Task: estimate the r2SCAN ΔSCF on HSE06 geometries result for a Zn atom (bonded to 4 O at 1.91 to 2.15 Å; 2.1 Å from the defect's centre; 0.1 Å into the amorphous Al2O3 from the interface) at an O vacancy (charge +2; 1.0 Å into the amorphous InGaZn4O7 from the interface) in a stack of amorphous Al2O3/amorphous InGaZn4O7 heterostructure (remark: atoms' shifts narrowly missed their lab check; one small model of the interface; includes a wider rearrangement of the stack).
Answer: core-level Zn 2p binding-energy shift (relative to the same atom without the defect) 0.99 eV

Task: estimate the r2SCAN meta-GGA result for an O atom (bonded to 2 In and 1 Zn; 3.59 Å from the defect) at an O vacancy with one H 2.3 Å away (charge -1; as H on metal; the missing O was bonded to 3 In; the metals nearest to the vacant site are In at 1.5 Å, In at 1.9 Å, In at 2.3 Å, In at 3.1 Å and In at 3.5 Å) in non-crystalline In–Ga–Zn oxide with [In]:[Ga]:[Zn] = 10:1:1 (remark: not checked against measurements; a learned potential made the glass; it may ionize in a larger cell; metals trap two of the electrons, and in HSE06 such forms are almost never as stable as charge +1; without the cell's charged background, about 0.2 eV higher per unit of positive charge; with the core hole its sign may differ).
Answer: initial-state O 1s binding-energy shift (relative to its element's mean in the defect-free film) -0.64 eV and initial-state O 1s binding-energy shift (relative to the same atom without the defect) -0.14 eV

Task: estimate the harmonic transition-state theory on r2SCAN+rVV10//rev-vdW-DF2 result for the reaction Cu(P(CH3)3)(Cp)* → Cu(P(CH3)3)* + (Cp)* on Al-terminated θ-CuAl2(001) precovered with 21.9 Cu per nm² (in-plane cell area 1.83 nm²) (remark: the same calculation in rev-vdW-DF2 missed its lab check on clean surfaces' barriers; the layer has a lower arrangement that the search missed; the saddle has no imaginary mode on a rigid slab; the layer is metastable; may be too fast, as any rise to the separated fragments isn't counted).
Answer: log10 of the reaction probability per collision from the gas (300 °C) 0.0

Task: estimate the r2SCAN ΔSCF on r2SCAN+rVV10 geometries result for an N atom (in C2H6N; bonded to H and 2 C, and to Al of the surface) of reacted Sn(NMe2)4 (split into C4H12N2Sn (on Al and N), C2H6N (on Al and N) and C2H6N (on Al)) on pristine AlN(10-10) (areal coverage of 0.59 per square nanometer) (remark: its lab check passed, but had no case like this; other products may be lower).
Answer: core-level N 1s binding energy (from the vacuum level of the adsorbate-free surface, calibrated to one measured line) 405.29 eV, core-level N 1s binding-energy shift (relative to the substrate's own line) 4.18 eV, initial-state part of the N 1s shift (relative to the substrate's own line) 3.47 eV and final-state (screening) part of the N 1s shift (relative to the substrate's own line) 0.71 eV

Q: What does r2SCAN meta-GGA give for P on Si's site next to interstitial H in alpha-quartz SiO2 (space group P3221) (net spin 1 μB at charge +1 and 0 μB at charge 0, in a metastable form at charge +1) (remark: one charge is never the lowest (negative U); such energies were too low in their lab check)?
A: The vertical emission energy if radiative (electron capture at charge +1) is 1.08 eV and the vertical photoionization energy (hole release from charge +1) is 5.53 eV.

Task: estimate the r2SCAN with semicore states result for an In atom (bonded to 6 O at 2.09 to 2.24 Å) in amorphous In-Ga-Zn oxide (In:Ga:Zn = 1:1:4) (defect-free, quenched sample 5) (remark: such values missed their lab check, which had only other elements; a learned potential made the glass).
Answer: quadrupole coupling C_Q of ¹¹⁵In -171 MHz

Task: estimate the PBEsol on r2SCAN geometries result for Ge interstitial in a-Ta50C25N25 (optimized from starting points in the largest free-volume pockets, avg. over sites) (remark: the same calculation in r2SCAN missed its lab check; a learned potential made the glass; some hops end in hardly any well; the glass settled further at some sites; single hops understate the barrier to diffusion).
Answer: barrier of the easiest single hop 2.15 eV and solution energy at the easiest hop's saddle (against bulk Ge) 2.83 eV

Q: What does HSE06 ΔSCF on r2SCAN+rVV10 geometries give for a Zr atom (in Cl3Zr; bonded to 3 Cl, and to 2 O of the surface) of reacted ZrCl4 (split into Cl3HOZr (with OH from the slab, on O) and Cl (on Ge)) on Ge(100)-(2×1) with one OH and one H coadsorbed on each dimer in a non-alternating arrangement along the row (areal coverage of 0.78 per square nanometer) (remark: its lab check passed, but had no case like this; its calibration, in a metal, may not carry over; other products may be lower; less sure, as electrons probably drifted into a level that the hole pulls down; less sure for a transition metal in a compound)?
A: The core-level Zr 3d5/2 binding energy (from the vacuum level of the adsorbate-free surface, calibrated to one measured line) is 186.89 eV.

Task: estimate the RPBE ΔSCF on r2SCAN+rVV10 geometries result for a Ti atom (in Cl3Ti; bonded to 3 Cl, and to 3 Pd of the surface) of the adsorbed product of the step TiCl4 → TiCl3* + Cl* on clean Pd(111) (areal coverage of 0.95 per square nanometer) (remark: its lab check passed, but had no case like this; its calibration, in a metal, may not carry over; the product may have lower forms; less sure for a transition metal in a compound).
Answer: core-level Ti 2p3/2 binding energy (from the Fermi level, calibrated to one measured line) 455.18 eV

Task: estimate the r2SCAN meta-GGA result for BAs (F-43m) with Zn on 6.25% of the B sites (2.3×10²¹ cm⁻³) (periodic array of neutral dopants, at the undoped r2SCAN lattice, no spin-orbit coupling) (remark: the same calculation in HSE06 missed its lab check).
Answer: optical effective mass (undoped host with as many holes in rigid bands) 0.379 m_e and unscreened plasma energy (undoped host with as many holes in rigid bands) 2.88 eV

Q: What does r2SCAN+rVV10 give for a freestanding (001)-oriented monoclinic HfO2 (P21/c) thin film with a thickness of 6 cation layers ((2×1) surface supercell, unpassivated, 1 Ba_Hf + 1 V_O per 53 Å², dopants in the top cation layer) (remark: not checked against measurements; includes a lasting rearrangement of the host; the k-mesh can miss a band edge)?
A: The ionisation energy (face near the dopants) is 5.55 eV, the ionisation energy (far face) is 7.40 eV, the electron affinity (face near the dopants) is 2.02 eV, the electron affinity (far face) is 3.86 eV and the calculated band gap (counting any surface states) is 3.53 eV.

Task: estimate the HSE06 hybrid DFT result for a Si atom (bonded to 2 O at 1.62 to 1.66 Å and 2 Si at 2.34 Å; bonded to the added O; 1.3 Å into the Si from the interface) at a regular Si-Si bond with added O (charge 0; 1.1 Å into the Si from the interface) in a stack of model of the nitrided Si(001)–SiO2 interface (remark: one small model of the interface).
Answer: intrinsic-atomic-orbital (IAO) charge of Si (ground state) 1.05 e

Task: estimate the BEEF-vdW on rev-vdW-DF2 geometries result for an ordered monolayer of the phosphonic acid C12H11O3P (R-PO(OH)2 → RPO3H* + H*, R = biphenyl-4-yl, H* on a surface anion) on uncoated rutile-phase TiO2(110) (remark: this kind of calculation missed its lab check; sensitive to the slab's thickness; at one density or more, not every molecule is bonded to the surface; at one density or more, protons moved, so the layer isn't quite the equation's product).
Answer: packing density with the lowest energy per molecule (out of 2.61, 3.49 and 5.23) 2.61 molecules/nm²

Task: estimate the r2SCAN meta-GGA result for boron substituting for silicon with added hydrogen close to the interface between HfO2 and Si(001) (distance from interface 1 8.6 Å, within Si, upper (001) face adjoining HfO2) (remark: one site in one model; not checked against measurements).
Answer: binding energy (positive if bound) relative to interstitial H 7.9 Å into the Si (Fermi level at the VBM of Si) 0.92 eV, binding energy (positive if bound) relative to interstitial H 7.9 Å into the Si (Fermi level at mid-gap of Si) 0.92 eV and binding energy (positive if bound) relative to interstitial H 7.9 Å into the Si (Fermi level at the CBM of Si) 0.55 eV

Q: What does DD-r2SCAN give for Si on Al's site in α-Al2O3 (space group R-3c) (net spin 1 μB at charge -2 and 0 μB at charge -3) (remark: one vibration describes it poorly; such values missed their lab check)?
A: The Huang Rhys factor (charge -2, from the geometry of charge -3) is 58, the effective phonon energy (charge -2, along the -2/-3 configuration coordinate) is 43 meV, the Huang Rhys factor (charge -3, from the geometry of charge -2) is 44, the effective phonon energy (charge -3, along the -2/-3 configuration coordinate) is 39 meV and the emission width at 0 K (hole capture at charge -3) is 0.59 eV.

Q: What does PBEsol ΔSCF on r2SCAN+rVV10 geometries give for a C atom (bonded to H, O and C, and to 2 W of the surface) of intact adsorbed benzaldehyde on clean W(110) (areal coverage of 0.88 per square nanometer) (remark: not checked against measurements)?
A: The core-level C 1s binding-energy shift (relative to C bonded to H, O and C in gaseous benzaldehyde, after adding the adsorbate-free surface's work function) is -2.14 eV.